Computed values

[HSE06 + a hydrogenic model with r2SCAN's band mass] Al1 As8 Ga7 (#216), Ge_Ga, ordered compound, not a random alloy, Wyckoff site 4a, 4 × As at d_avg = 2.46 Å (remark: spin-orbit coupling matters here, and is left out; this method missed its lab check): (1+/0) thermodynamic transition level above the valence band edge = 1.48 eV, (1+/0) thermodynamic transition level below the conduction band edge = 0.00 eV
[PBEsol on HSE06 geometries] Hf1 O4 Zr1 (#7), Mn_Hf, polar orthorhombic phase, Hf and Zr in alternate (001) planes, charge +1, spin 2, about C1 symmetry, nucleus: O with 2 Hf at 2.01 to 2.23 Å and 1 Zr at 2.16 Å, 4.01 Å from the atom with the most spin (remark: a state with opposed spins is lower; the ground state is unsure): Fermi contact hyperfine coupling a_iso of ¹⁷O = -1.71 MHz, uniaxial hyperfine constant b of the oxygen-17 nucleus (A∥ = a + 2b) = -3.35 MHz, e²qQ/h for ¹⁷O = 1.55 MHz, net spin within the atom's Voronoi cell = 0.082 electrons
[r2SCAN+rVV10] α-cristobalite SiO2(101) slab bearing 4.9 single silanols (≡Si-OH) per square nanometer of surface, band of the rock of CH3 bonded to Si (mixed with the antisymmetric Si-C stretch of CH3 bonded to Si; the 2nd highest in wavenumber of 3 such; 2 modes per cell) at the reacting site before the step O-SiMe3* + [AlMe2(OiPr)]2 → O-Al2Me3(OiPr)2* + SiMe4 (earlier: SiMe3(NMe2) binds at O-H and loses NMe2 as HNMe2), slab model with a cell area of 1.6 nm² (remark: such values missed their lab check in r2SCAN+rVV10): minimum harmonic wavenumber among the band's modes = 758 1/cm, harmonic vibrational frequency of the band's highest mode = 768 1/cm
[rev-vdW-DF2] the reaction Al(CH3)2Cl* → Al(CH3)Cl* + CH3* on Al/Sc-terminated Al3Sc(111) precovered with 16.4 Al per nm², 1.16 nm² cell (remark: this method missed its lab check on clean surfaces' barriers; the surface itself rearranges; an adsorbed state may be short-lived; the saddle has no imaginary mode on a rigid slab): activation energy from the adsorbed reactant = 0.19 eV
[r2SCAN + one-dimensional multiphonon theory with HSE06 coupling] zincite (ZnO), C_O, net magnetization 1 μB (q = +3), 0 μB (q = +2), metastable geometry for q = +3 (remark: one charge is never the lowest (negative U); from an extrapolated curve; near or past the s-wave limit, so it only shows fast capture; such values missed their lab check badly, and real capture can be far faster): σn(T = 300 K) for direct multiphonon capture of an electron at a defect of charge +3 = 1.6e-12 cm²
[PBE0-D3(BJ)//ωB97X-D3(BJ)] gas-phase ion-pair formation e⁻ + TeMe(NEt2) → Te(NEt2)⁺ + CH3⁻ + e⁻ (remark: not checked against measurements; a ground state's spin is unsure): 0 K thermochemical threshold energy = 9.35 eV
[HSE06 on r2SCAN geometries] amorphous gallium-zinc oxide (1:1 Ga:Zn), O atom (bonded to 2 Ga and 1 Zn; 2.41 Å from the defect) at interstitial H (charge -1; as a hydroxyl; nearest metals Zn at 2.4 Å, Zn at 2.5 Å, Ga at 2.6 Å, Ga at 2.8 Å and Zn at 3.0 Å) (remark: such values missed their lab check; a learned potential made the glass; metals trap two of the electrons; includes a lasting rearrangement of the glass): ¹⁷O quadrupole coupling C_Q (eQV_zz/h) = 5.15 MHz
[TASK] substitutional carbon (C_O) near the interface in an amorphous HfO2-on-InGa3Zn2O8 stack, both layers amorphous, z = 0.1 Å into amorphous HfO2, with z = 0 at interface 1 (remark: one site in one model; shallow levels aren't counted; includes a wider rearrangement of the stack; its depth differs with its charge): equilibrium charge state for EF = E_VBM of a-InGa3Zn2O8 = 6 e, defect charge state with the Fermi level at the conduction band edge of amorphous InGa3Zn2O8 = 2 e
[HSE06-D3(BJ)//r2SCAN+rVV10] Si(110), with one H on each top Si atom, etch step (*Si)(*SiH)2Si(NH2) + H2O(g) → (*Si)(*SiH)Si(NH2)(OH) + *SiH2 (H2O breaking the Si-Si chain bond), 1.25 nm² cell (remark: r2SCAN+rVV10 missed its lab check on barriers): barrier height ΔE‡ above the adsorbed pre-reaction complex = 2.34 eV, TS energy relative to isolated reactants = 2.05 eV, reverse activation barrier = 1.62 eV
[PBEsol (partly with r2SCAN force constants) + T-matrix and Boltzmann transport] ZnInGaO4 (R3m), Y on Zn's site, ordered model, charge +1, no free-carrier scattering, 1e20 defects/cm³ (remark: the same calculation in r2SCAN missed its lab check on dopants that give free carriers; the defect's scattering is probably a little low; the real, disordered material conducts heat much less well): κL ∥ c at 300 K = 14.2 W m-1 K-1
[r²SCAN] Hf at the Σ11 (332) symmetric tilt grain boundary about [1-10] in bcc Mo, one segregated atom for every 0.93 nm² of boundary (remark: only its sign was checked against measurements): Rice-Wang ΔW_sep per solute, most favorable free-surface site on either side of the fracture (< 0 embrittling) = -0.09 eV, Δ(2γ_int), solute at its most stable site on either fracture surface = -0.02 J/m²
[LAK on r2SCAN geometries] amorphous In-Ga-Zn oxide (In:Ga:Zn = 1:2:1), In atom (bonded to 6 O; 3.90 Å from the defect) at an O vacancy (charge 0; the missing O was bonded to 1 In and 2 Ga; nearest metals Ga at 1.5 Å, Ga at 1.6 Å, In at 2.3 Å, Zn at 2.9 Å and Zn at 2.9 Å) (remark: such values missed their lab check, which had only other elements; a learned potential made the glass): ¹¹⁵In quadrupolar coupling constant C_Q = 123 MHz